First-principles data

compound & symmetry & method & formation energy [eV/atom] \\
\hline
TaAu & P4/nmm & HSE & -0.10 \\